Simulation summary

| Formula | Space group | Case | Functional | Remark | Result |
|---|---|---|---|---|---|
| Nb2N | P-31m | Ir migration by the interstitial mechanism | r2SCAN | - | Q$_{B}$(Ir, TS) from Bader charge analysis -1.38 e; μ(Ir) at the transition state 0 μ_B; saddle-point relaxation volume 17.7 Å^3; nearest iridium-niobium distance at the transition state 2.25 Å; nearest iridium-nitrogen distance at the transition state 2.79 Å |
| rhombohedral LaAlO$_{3}$ | #167 | fluorine–vacancy defect pair (FO–VLa), lowest-energy structure taken separately for each charge | DD-r²SCAN | rough, as the host's stress is far from linear; not checked against measurements | relaxation volume ΔV$_{rel}$ of the 0 charge state 0.5 Å^3 |
| Pt$_{2}$Si | #139 | free-standing 0.2 nm thick (112) film, 1 atom thick, at 300 K, current in the [11-1] direction | PBEsol on rescaled r²SCAN geometries | not checked against measurements | Sharvin conductance per unit width 2.74 G₀/nm; Sharvin conductance per unit area 1.05 ×10¹⁵ S/m²; bulk-normalized ballistic conductance per area 1.29; conductivity ratio σ/σ$_{bulk}$ assuming equal, constant relaxation times 1.23 |
| α-Al$_{2}$O$_{3}$ | #167 | fluorine–zirconium defect pair (FO–ZrAl), charge -2, atom: Zr with 5 O at 2.10 to 2.47 Å, 1 F at 2.20 Å and 1 Al at 2.60 Å, part of the defect | PBEsol ΔSCF on r²SCAN geometries | such values missed their lab check, which had only other elements | Zr 3d BE shift referenced to the zirconium-on-aluminum defect with charge +1 -4.46 eV |
| gaseous Ni(CO)2(NH3) | - | name: amminedicarbonylnickel | G0W0@ωB97X-D3(BJ)//ωB97X-D3(BJ) | not checked against measurements | binding energy of occupied level 1, counted from the highest, with levels of like energy grouped 7.0 eV; binding energy of occupied level 2, counted from the highest, with levels of like energy grouped 7.2 eV; binding energy of occupied level 3, counted from the highest, with levels of like energy grouped 7.4 eV; binding energy of occupied level 4, counted from the highest, with levels of like energy grouped 7.4 eV; binding energy of occupied level 5, counted from the highest, with levels of like energy grouped 7.7 eV; binding energy of occupied level 6, counted from the highest, with levels of like energy grouped 13.2 eV |
| reaction RuCl2(CO)3(g) + 5/2 AlH(CH3)2(g) → RuAl(s) + 5/4 Al(CH3)2Cl(g) + 1/4 AlCl3(g) + 3 CO(g) + 5/2 CH4(g) | - | - | RPBE//rev-vdW-DF2 | this method missed its lab check, putting depositions too far uphill | reaction energy (electronic) -4.16 eV; reaction free energy at 200 °C with each gas at 1 bar -5.85 eV; reaction free energy at 300 °C with each gas at 1 bar -6.22 eV; reaction free energy at 400 °C with each gas at 1 bar -6.58 eV |
| tetragonal (P42/nmc) HfO2 with Y on 6.25% of the cation sites and compensating vacancies on 1.56% of the O sites | - | clamped to the polar phase's (001) plane at +1% biaxial strain, in its own lowest orientation, one quasi-random Hf30Y2O63 cell | PBEsol | the same calculation in r2SCAN+rVV10 missed its lab check; the tetragonal cell is distorted, and is tetragonal only on average | relative energy (polar Pca2_1 film = 0) 31.2 meV per formula unit |
| AlAs (F-43m) with Zn on 3.12% of the Al sites (6.8×10²⁰ cm⁻³) | - | periodic array of neutral dopants, at the undoped r2SCAN lattice, no spin-orbit coupling | TASK on r²SCAN geometries | the same calculation in HSE06 missed its lab check | calculated ΔE$_{g}$ (undoped host, same hole density, jellium background) 0.028 eV; optical effective mass of the undoped host with the same number of holes in a jellium background 0.557 m₀; unscreened intraband plasma energy ħω_p of the undoped host cell charged with an equal number of holes in jellium 1.30 eV |
| Mg$_{3}$CdTe$_{4}$ | #215 | vanadium-on-cadmium substitution, ordered alloy | HSE06 | this method missed its lab check on levels | zero-phonon line for electron capture in charge state +1 1.84 eV; Franck-Condon shift d$_{FC}$ for capture of an electron by a center of charge +1 0.36 eV; ⟨ħω⟩ (e⁻ capture, initial q = +1) 24 meV; lower limit of the Huang-Rhys parameter for electron capture at q = +1 15.3; classical ΔE$_{b}$ for nonradiative electron capture at charge +1 1.49 eV; luminescence peak if a centre of charge +1 captures an electron radiatively 1.47 eV |
| amorphous In-Ga-Zn-O (In:Ga:Zn = 2:1:2) | - | O atom (bonded to 1 In and 2 Zn; 2.81 Å from the defect) at an O vacancy holding two H (charge +2; as one H on metal and a hydroxyl; the missing O was bonded to 2 In and 1 Zn; nearest metals In at 1.8 Å, Zn at 2.5 Å, Zn at 2.7 Å, In at 2.8 Å and Zn at 3.2 Å) | r2SCAN | such values missed their lab check; a learned potential made the glass; the structure isn't a minimum in HSE06; includes a lasting rearrangement of the glass | oxygen-17 quadrupolar coupling C_Q 5.41 MHz; electric-field-gradient (EFG) asymmetry η 0.25 |
| H2 adsorbed on Mo(110) precovered with 6.2 I per nm² | - | 1.12 nm² cell | rev-vdW-DF2 | this method missed its lab check on clean surfaces; it may split as it lands | ΔE$_{ads}$ relative to the clean surface (positive = weaker adsorption) 0.22 eV |
| MoP | #187 | interstitial boron diffusion, at the top of the highest barrier on the 3D diffusion pathway, 2 P and 2 Mo neighboring B | r2SCAN | - | net Bader charge of boron -0.12 e; V$_{Bader}$(B) 7.0 Å^3 |